Simulation summary

La₄SiSeS₂ (P2/m) / PBEsol / bulk modulus B0: 76 GPa
Ge₄SF₆ (R3) / SevenNet-l3i5+D3(BJ) (machine-learned potential) / bulk modulus B0: 15 GPa
LaLu2In3 (P4/mmm) / r2SCAN / bulk modulus B0: 61 GPa
Mn₃Ti₂Gd (P4/mmm) / r2SCAN (remark: not the ground state; doubtful) / bulk modulus B0: 64 GPa
RhW (P4/nmm) / HSE06 / bulk modulus B0: 307 GPa
chalcopyrite InAuTe₂ / MACE-MPA-0 (machine-learned potential) / bulk modulus B0: 43 GPa
PdTaHfSb₃ (I2₁2₁2₁) / PBEsol / bulk modulus B0: 128 GPa
NbLuO₄ (F4̄3m) / BEEF-vdW / bulk modulus B0: 67 GPa
TaNbAs2 (Pc) / r2SCAN / bulk modulus B0: 180 GPa
LiCsTeBr₄Cl₂ (C2) / PBEsol / bulk modulus B0: 12 GPa
Al₂MgB₆ (R3̄m) / LDA / bulk modulus B0: 192 GPa
HfTiGe2Si2 (C2) / PET-OMAD-S (machine-learned potential) / bulk modulus B0: 125 GPa
ordered AlP₀.₄As₀.₆ (Cm) / PET-OMAD-S (machine-learned potential) / bulk modulus B0: 74 GPa
Ni5Sn (Cmmm) / MACE-MPA-0 (machine-learned potential) / bulk modulus B0: 172 GPa
CaSr₂Ra₃Se₃Te₃ (Cm) / PET-MAD-S 1.6 (machine-learned potential) / bulk modulus B0: 34 GPa
TiRuRhGe (F-43m) / MACE-MPA-0 (machine-learned potential) (remark: doubtful: the cell is unstable against strain in DFT) / bulk modulus B0: 230 GPa